First-principles data

## Ga5Be2Ti8Hf12Sb9 [P-62m, #189]
DFT-PBEsol results
cell volume per atom: 18.2 A^3/atom

## Nb5GeSb2 [I4/mcm], (100) surface
r²SCAN+rVV10 results
WF: 4.23 eV

## ThAgPO [P4/nmm]
DFT-r2SCAN results
total magnetic moment per atom: 0.00 μ_B/atom

## RuPaGe [Pnma, #62]
DFT-r2SCAN results
cell volume per atom: 18.6 A^3/atom

## Rb3MgTiBr9 [P6322]
DD-r²SCANH with spin-orbit coupling results
Eg^dir − Eg (DD-r2SCANH): 0.03 eV

## Ga2ZnGeP4 [I-42m, #121]
DFT-r2SCAN results
ΔHf: -0.41 eV per atom

## Ta5TiB12 [R-3m, #166]
DFT-r2SCAN results
bulk modulus B: 309 GPa

## Ir4NiW5 [P21/m, #11]
Meep, on r²SCAN results
extinction ratio of the wire-grid polariser at a wavelength of 365 nm: 45.8 dB
TM transmittance of the wire-grid polarizer at 365 nm: 61 %

## SnMgO2F2 [Pmmm, #47], element: Sn
r²SCAN, harmonic results
RMS displacement of Sn along one axis at 298 K (r2SCAN): 0.059 Å

## GaMoTa9Mg [P3c1, #158]
DFT-r2SCAN results
bulk modulus B: 181 GPa

## OsRuW (0 1 3) surface [Ama2, #40]
DFT-r2SCAN results
surface energy σ: 2.91 J/m^2

## CoFe3Si4 [R3, #146]
DFT-r2SCAN results
rigidity modulus: 121 GPa
elastic modulus: 308 GPa

## Hf7Sr2O16 [R-3, #148]
DFT-r2SCAN results
remark: without LO-TO splitting
highest-frequency Γ mode without LO–TO splitting: 788 cm⁻¹

## IrMo [P-6m2, #187]
DFT-r2SCAN results
ρ_calc: 16.23 g/cm³
decomposition energy (negative if stable): 144 meV per atom
crystal binding energy relative to isolated atoms: 6.57 eV per atom
N(EF): 0.74 per eV per atom

## YSF [P-6m2]
a fit to the RPA's screening (on r²SCAN's bands) results
inverse range of the dielectric screening: 1.37 Å⁻¹

## V3Sr2Ba2TlO12 [R-3m, #166]
DFT-r2SCAN results
ΔHf: -2.93 eV per atom